amorphous SiO₂ with an areal OH density of 4.1 groups/nm², reaction O-H* + O-Ni(iPr-amd)* → (O)2Ni* + HiPr-amd (later ligand exchange; following O-H* + Ni(iPr-amd)2 → O-Ni(iPr-amd)* + HiPr-amd; the grafted Ni is bonded to one O of the surface; iPr-amd = N,N'-diisopropylacetamidinato), 1.45 nm² surface cell by r2SCAN+rVV10 (remark: this method missed its lab check on barriers; may be largely strain; one patch of a glass that a learned potential made) -> activation barrier 0.20 eV, backward barrier from the adsorbed products 0.63 eV, overall kinetic barrier for reaction and desorption (largest cumulative climb between any state and a later one) 2.58 eV